DFT results

| crystal | symmetry | theory | mean separation ⟨d⟩ between bismuth and its 4 closest neighbors [Å] | mean separation ⟨d⟩ between antimony and its 4 closest neighbors [Å] |
|---|---|---|---|---|
| Ba₂BiSbO₅ | P2₁ | r2SCAN | 2.227 | 2.108 |